r2SCAN gives Hg substituting for Al at the Σ5 (210)[001] symmetric tilt grain boundary in fcc Al (one Hg atom per 0.18 nm² of boundary, pulled along its normal at 0 K with the lateral lattice held, 32-site bicrystal 4.0 Å across at its narrowest with boundaries 15 Å apart, strain counted from the clean bicrystal's length) (remark: not fully relaxed) a maximum void radius (center to nearest nucleus) at 18% strain of 2.8 angstrom and a maximum lateral displacement between neighbouring atoms at 18% strain of 4.0 angstrom.
r2SCAN gives S substituting for Cu at the Σ5 (210)[001] symmetric tilt grain boundary in fcc Cu (one S atom per 0.14 nm² of boundary, pulled along its normal at 0 K with the lateral lattice held, 30-site bicrystal 3.6 Å across at its narrowest with boundaries 12 Å apart, strain counted from the clean bicrystal's length) (remark: not fully relaxed) a maximum void radius (center to nearest nucleus) at 24% strain of 2.9 angstrom and a maximum lateral displacement between neighbouring atoms at 24% strain of 2.9 angstrom.